Calculated properties

compound; case; method; shortest H-Ru distance (adsorbate H, surface Ru) [Å]
atomic H adsorbed on Ru(0001) precovered with 2.5 acac per nm²; 1.59 nm² cell, acac: acetylacetonate; rev-vdW-DF2; 1.91